Within TASK on r2SCAN geometries, Ge (Fd-3m) doped with 1.85 at.% substitutional Sb (8.1×10²⁰ cm⁻³) (periodic array of neutral dopants, at the undoped r2SCAN lattice, no spin-orbit coupling, conduction band edge taken at L) (remark: not checked against measurements) is found to have a dopant scattering potential for electrons (rms matrix element times cell volume, between states 0.64 Å⁻¹ apart and 0.25 eV from the band edge) of 18 eV Å³.

β-Ga2O3:Nb (C2/m) with [Nb] = 1.6×10²¹ cm⁻³ (4.17% of the Ga sites) (periodic array of neutral dopants, site beside 6 O, at the undoped r2SCAN lattice, site symmetry m, no spin-orbit coupling) was studied in HSE06 on r2SCAN geometries (remark: not checked against measurements; dopant states pin the Fermi level, so the carrier count is an estimate), where its dopant scattering potential for electrons (rms matrix element times cell volume, between states 0.67 Å⁻¹ apart and 1.21 eV from the band edge) equals 61 eV Å³.

β-Ga2O3:Ge (C2/m) with [Ge] = 3.2×10²¹ cm⁻³ (8.33% of the Ga sites) (periodic array of neutral dopants, site beside 4 O, at the undoped r2SCAN lattice, site symmetry m, no spin-orbit coupling) was studied in LAK on r2SCAN geometries (remark: not checked against measurements; another form is close in energy, and other methods may prefer it), where its dopant scattering potential for electrons (rms matrix element times cell volume, between states 0.87 Å⁻¹ apart and 1.74 eV from the band edge) equals 100 eV Å³.

3C-SiC (F-43m) with P on 6.25% of the C sites (3.0×10²¹ cm⁻³) (periodic array of neutral dopants, at the undoped r2SCAN lattice, no spin-orbit coupling) was studied in HSE06 on r2SCAN geometries (remark: not checked against measurements), where its dopant scattering potential for electrons (rms matrix element times cell volume, between states 1.44 Å⁻¹ apart and 0.00 eV from the band edge) equals 75 eV Å³.